Simulation summary

fassinaite (Pb<sub>2</sub>CO<sub>6</sub>S<sub>2</sub>) by r²SCAN → electron mass (along b) 0.43 m_e, electron mass (along c) 0.79 m_e, electron mass (along a) 15 m_e
RbLiCdSe2 [I-4m2] by r2SCAN+SOC → valence split off energy 0.35 eV, valence spin splitting 0.00 meV, conduction spin splitting 0.00 meV, conduction spin splitting coefficient α 0.05 eV Å
Fr2KInSb2 [Ibam] by r2SCAN+rVV10 → field gradient Vzz (Fr) -15.6 ×10²¹ V/m², field gradient's asymmetry (Fr) 0.32, field gradient Vzz (K) 2.25 ×10²¹ V/m², field gradient's asymmetry (K) 0.78, quadrupole coupling size (K) 3.28 MHz, highest NQR line (K) 1.79 MHz
tavorite LiFe(SO4)F [P-1] by r2SCAN+U → electrons per atom (filled shells, Fe 3d) 6.2, band centre from the valence band top (filled shells, Fe 3d) -3.25 eV, electrons per atom (filled shells, S 3p) 1.2, band centre from the valence band top (filled shells, S 3p) -8.13 eV, electrons per atom (filled shells, O 2p) 5.0, band centre from the valence band top (filled shells, O 2p) -4.86 eV